Computed values

Calculations on polar Pca2₁ HfO2 with anion-site N at 3.12% and charge-compensating O vacancies at 1.56% of the O sites (Hf32O61N2 cell, single-domain (001) film at 0% equibiaxial strain, index 1 for the long axis and 3 for the direction of polarization with respect to fluorite) with r²SCAN+rVV10 (remark: not checked against measurements) yield a piezoelectric stress constant e33 of -1.09 C/m2, a piezoelectric stress constant e31 of -1.33 C/m2, a piezoelectric stress constant e32 of -1.28 C/m2, a piezoelectric stress constant e15 of -0.17 C/m2 and a piezoelectric stress constant e24 of 0.62 C/m2.
With transition-state theory with Eckart tunneling on PBE0-D3(BJ)//ωB97X-D3(BJ), we obtain for the gas-phase abstraction Pt(MeCp)(CH3)3 + Br → Pt(cyclo[C(CH2)CHCHCHCH])(CH3)3 + HBr (remark: not checked against measurements) a log10 k at 100 °C (high-pressure limit, k in cm³ molecule⁻¹ s⁻¹) of -11.1, a log10 k at 200 °C (high-pressure limit, k in cm³ molecule⁻¹ s⁻¹) of -11.3, a log10 k at 300 °C (high-pressure limit, k in cm³ molecule⁻¹ s⁻¹) of -11.5 and a log10 k at 400 °C (high-pressure limit, k in cm³ molecule⁻¹ s⁻¹) of -11.6.
Calculations on gaseous NiO(OH) (name: hydroxooxonickel) with binary-encounter-Bethe (BEB) theory on Hartree-Fock orbitals with an ωB97M-V threshold (remark: not checked against measurements; its ionization threshold is unsure) yield a k_ion (Maxwellian electrons, k_BT = 2 eV) of 5.3e-17 m³/s, a k_ion (Maxwellian electrons, k_BT = 3 eV) of 5.8e-16 m³/s and a k_ion (Maxwellian electrons, k_BT = 5 eV) of 4.8e-15 m³/s.
Calculations on the reactant complex of the gas-phase ligand exchange ReF6 + Zn(C2H5)2 → Re(C2H5)F5 + Zn(C2H5)F (doublet) with r²SCAN-D4//ωB97X-D3(BJ) (remark: not checked against measurements; strong spin-orbit coupling is left out) yield a H_rel (298 K, separated reactants as zero) of -25.3 kJ/mol.
Calculations on wurtzite AlN with 8.33% Si on the cation sublattice and 8.33% C on the anion sublattice (stress-free, one Al44Si4C4N44 SQS, most favourable unconstrained ferroelectric reversal path identified in a cell of 48 f.u.) with DFT (PBEsol) (remark: not checked against measurements) yield a transition-state energy for polarization switching, relative to the initial polar state of 95.8 meV per formula unit.
Calculations on a shorted capacitor of monoclinic (P21/c) HfO2 (001) between RuAl(110) electrodes (8 cation planes thick, clamped to the polar phase's lattice, twofold axis a along the polar phase's long axis, CsCl-type RuAl strained to fit the film, abrupt single-domain model) with r²SCAN+rVV10 (remark: not checked against measurements) yield a ΔE vs. the same capacitor with a polar film of -36 meV per formula unit and an areal interface-plus-field energy relative to the polar capacitor of 0.03 J m-2.
With rev-vdW-DF2, we obtain for the reaction (CH3)2NNH2* → N(CH3)2* + NH2* on Ru(0001) precovered with 1.3 dmpd per nm² (1.59 nm² cell, dmpd: 2,4-dimethylpentadienyl) (remark: this method missed its lab check on clean surfaces' barriers) a transition-state energy relative to the adsorbed reactant of 0.44 eV.
Calculations on an ordered monolayer of the silanetriol C10H7F17O3Si (O-H* + R-Si(OH)3 → O-Si(OH)2R* + H2O, R = 1H,1H,2H,2H-perfluorodecyl) on α-quartz SiO2(10-10) with 7.6 vicinal silanols per nm² (coverage 2.55 molecules nm⁻², 2 per surface cell) with optB88-vdW on rev-vdW-DF2 geometries (remark: this kind of calculation missed its lab check; such changes were mostly too negative; the silanes aren't cross-linked) yield a work function shift relative to the uncoated surface, from the vacuum potential step in the absence of band bending of 0.21 eV.